Q: What does SOGGA11 give for neutral V(Co) (next to 6 Ag and 6 Co) in CuAg2Co2 [#160] (35-atom cell, μi = μi(pure element)) (remark: doubtful: it includes the strain energy of another functional's geometry)?
A: The energy of formation is 0.6 eV.

Q: What does r2SCAN+D3(BJ)-ATM+SOC give for neutral V(Sb) (site 2 of 3) in ordered In0.25Ga0.75As0.25Sb0.75 [#25] (32-atom cell, μi = μi(pure element)) (remark: doubtful: it includes the strain energy of another functional's geometry)?
A: The energy of formation is 2.4 eV.